{"formula": "4H-SiC", "sg": "P6₃mc, hexagonal", "case": "chromium dopant on a silicon site, 4H polytype, charge +1, spin 1/2, on the hexagonal site of Si, about C1 symmetry, nucleus: Si with 4 C at 1.88 to 1.91 Å, 3.1 Å from the atom with the most spin, mean of 3 alike", "xc": "HSE06", "remark": "the isotropic part lacks core polarization", "²⁹Si A-tensor principal component of least magnitude [MHz]": -15.8, "intermediate-magnitude principal value of the ²⁹Si hyperfine tensor [MHz]": -16.4, "largest-magnitude principal component of A(²⁹Si) [MHz]": -19.6}
{"formula": "amorphous 1:3:2 indium-gallium-zinc oxide", "case": "O atom (bonded to 2 Ga and 1 Zn at 1.88 to 1.98 Å), defect-free quenched configuration #3", "xc": "HSE06 on r²SCAN geometries", "remark": "such values missed their lab check; a learned potential made the glass", "nuclear quadrupole coupling constant C_Q of ¹⁷O [MHz]": 4.07}